formula	symmetry	functional	shear modulus G [GPa]	tensile modulus [GPa]	lab value
fluorite-type CoSi2	Fm-3m	DFT (r2SCAN)	80	211	Young's modulus = 160 GPa
B3NTi3	#63	DFT (r2SCAN)	193	461	-
Na2Ni3O5	#2	r2SCAN+U+rVV10	82	204	-
B2Fe2Ta	#139	DFT (r2SCAN)	154	380	-
GaTi4Zn3	#47	DFT (r2SCAN)	67	169	-
LiCu2PSe4	Pmn21	r2SCAN+rVV10	22	59	-
MgN4Ti3	#139	r2SCAN+rVV10	210	501	-
Ag4CaMgS4	#164	DFT (r2SCAN)	24	66	-
OsSbTe	P21/c	r2SCAN+rVV10	92	225	-
PtTe	#166	r2SCAN+D4	28	73	-
O56P16SbW7	#2	r2SCAN+U	42	102	-
L21 AlCo2Ti	-	DFT (r2SCAN)	123	299	-
Gd2NCl3	P-1	DFT (r2SCAN)	16	41	-
Ga9Rh2Sc3	#71	DFT (r2SCAN)	65	164	-
Cs2Pd2Hg	Immm	DFT (r2SCAN)	13	34	-
CaNi2Ge3	I4/mmm	DFT (r2SCAN)	51	130	-
AgCu4Sc	#216	DFT (r2SCAN)	52	137	-
Ni3B	Pnma	r2SCAN+rVV10	92	248	-
SbSiTe3	#148	r2SCAN+D4	13	33	-
Sc3Si5	P-62m	DFT (r2SCAN)	78	187	-
SrWO4	P21/c	r2SCAN+rVV10	37	94	-
CaTaO2N	Pmc21	DFT (r2SCAN)	106	263	-
Ba2VN3	Cmce	DFT (r2SCAN)	34	88	-
tungsten digermanide	#139	DFT (r2SCAN)	156	368	-
MoN36W17Zn18	#187	DFT (r2SCAN)	126	329	-
ThSi	Pnma	r2SCAN+rVV10	40	107	-
Co4FePr	#187	DFT (r2SCAN)	47	126	-
DyIrSi	#62	DFT (r2SCAN)	78	201	-
Ruddlesden–Popper Br7Cs3Pb2	-	r2SCAN+rVV10	7	19	-
Ga4Sr3	#71	DFT (r2SCAN)	24	59	-
huntite-type yttrium gallium borate	-	DFT (r2SCAN)	70	188	-
lead phosphate	#15	DFT (r2SCAN)	23	57	-